First-principles data

Ti₂Ta₃NbMo₁₀ [Pmmm, orthorhombic] by DFT (PBEsol) -> D(E) averaged from about 0.4 eV below to about 0.4 eV above E_F 0.790 states/eV per atom, mixing energy relative to TiTa₂Mo₅ and TiNb₂Mo₅ in the I4/mmm structure -0.253 meV/atom
Ti₃Ru₂Cu [P4/mmm, tetragonal], neutral titanium antisite on the copper site (TiCu), 24-atom cell by r2SCAN+SOC -> D(E) averaged from about 0.4 eV below to about 0.4 eV above E_F 0.777 states/eV per atom
Cr3Si [Pm-3n], Ta substituting for Cr, 1 in 24 by r2SCAN+rVV10 -> D(E) averaged from about 0.4 eV below to about 0.4 eV above E_F 0.631 states/eV per atom
MgYSc₂O [P4/mmm, tetragonal], neutral vacancy on the oxygen sublattice (VO), 30-atom cell by DFT (LDA) -> D(E) averaged from about 0.4 eV below to about 0.4 eV above E_F 0.899 states/eV per atom
LaIrPdGa₂ [P4/nmm, tetragonal], neutral vacancy on the palladium sublattice (VPd), 30-atom cell by DFT (r2SCAN) -> D(E) averaged from about 0.4 eV below to about 0.4 eV above E_F 0.649 states/eV per atom
HfTa₄Nb₂C₇ [P-1, triclinic], neutral hafnium antisite on the niobium site (HfNb), 28-atom cell by HISS -> D(E) averaged from about 0.4 eV below to about 0.4 eV above E_F 0.222 states/eV per atom
Pt5TlP [P4/mmm], neutral Tl-on-Pt antisite (11-fold site), 28-atom cell by HISS -> D(E) averaged from about 0.4 eV below to about 0.4 eV above E_F 0.244 states/eV per atom
ordered Sn₀.₀₆₂₅Si₀.₉₃₇₅ [P3m1, trigonal] by hybrid DFT (HSE06) -> D(E) averaged from about 0.4 eV below to about 0.4 eV above E_F 0.039 states/eV per atom
NbRu2Ni [P4/mmm], Ta substituting for Nb, 1 in 8 by r2SCAN+SOC -> D(E) averaged from about 0.4 eV below to about 0.4 eV above E_F 0.778 states/eV per atom
Mn₃Pt₁₂Ga [P4/mmm, tetragonal], iridium at the platinum position (IrPt) (site 3 of 5), 8.33% Ir by HSE03 -> D(E) averaged from about 0.4 eV below to about 0.4 eV above E_F 0.518 states/eV per atom, near-E_F spin polarization 9.50 %, net magnetic moment of the simulation cell (spin only) 14.23 μ_B, max. atomic spin moment m_s 4.347 μ_B
Mo₃GaB₃ [Imm2, orthorhombic] by HSE12s -> D(E) averaged from about 0.4 eV below to about 0.4 eV above E_F 0.294 states/eV per atom
HfZrCN [P4mm, tetragonal] by r2SCAN+SOC -> D(E) averaged from about 0.4 eV below to about 0.4 eV above E_F 0.228 states/eV per atom
TiTaGe [P31m, trigonal] by DFT (r2SCAN) -> D(E) averaged from about 0.4 eV below to about 0.4 eV above E_F 0.745 states/eV per atom
ordered In₀.₅Ga₀.₅Sb [R3m, rhombohedral], neutral indium antisite on the gallium site (InGa) (site 1 of 2), 32-atom cell by DFT (r2SCAN) -> D(E) averaged from about 0.4 eV below to about 0.4 eV above E_F 0.049 states/eV per atom
CaIrB [C2/m], Sr substituting for Ca, 1 in 12 by DFT (r2SCAN) -> D(E) averaged from about 0.4 eV below to about 0.4 eV above E_F 0.278 states/eV per atom
La₅Ru₂Sn [Fmmm, orthorhombic] by DFT (PBEsol) -> D(E) averaged from about 0.4 eV below to about 0.4 eV above E_F 0.895 states/eV per atom
ScNi9In2 [C2/m] by DFT (PBEsol) -> D(E) averaged from about 0.4 eV below to about 0.4 eV above E_F 1.141 states/eV per atom, near-E_F spin polarization -17.84 %, max. atomic spin moment m_s 0.278 μ_B
ordered WGe₀.₈Si₁.₂ [I4mm, tetragonal], bismuth at the germanium position (BiGe) (site 3 of 4), 25% Bi by hybrid DFT (HSE06) -> D(E) averaged from about 0.4 eV below to about 0.4 eV above E_F 0.323 states/eV per atom
LaScRhSi₂ [I-4m2, tetragonal], neutral rhodium antisite on the scandium site (RhSc), 25-atom cell by r2SCAN+rVV10 -> D(E) averaged from about 0.4 eV below to about 0.4 eV above E_F 0.403 states/eV per atom
Ta7Nb9 [Pm-3m], neutral Nb vacancy (next to 8 Nb), 32-atom cell by hybrid DFT (HSE06) -> D(E) averaged from about 0.4 eV below to about 0.4 eV above E_F 0.984 states/eV per atom
Ca₂MgPt₄Al₃ [P-4m2, tetragonal] by r2SCAN+SOC -> D(E) averaged from about 0.4 eV below to about 0.4 eV above E_F 0.383 states/eV per atom
Ta2Mn3Si [P63/mmc] by hybrid DFT (HSE06) -> D(E) averaged from about 0.4 eV below to about 0.4 eV above E_F 0.430 states/eV per atom, near-E_F spin polarization -20.66 %, max. atomic spin moment m_s 2.573 μ_B
β-CeZnPO by DFT (PBEsol) -> D(E) averaged from about 0.4 eV below to about 0.4 eV above E_F 1.549 states/eV per atom, near-E_F spin polarization 71.35 %, max. atomic spin moment m_s 0.753 μ_B
Ru₅NiAl₆ [P4/mmm, tetragonal], gold at the ruthenium position (AuRu) (site 2 of 3), 1 in 20 by hybrid DFT (HSE06) -> D(E) averaged from about 0.4 eV below to about 0.4 eV above E_F 0.406 states/eV per atom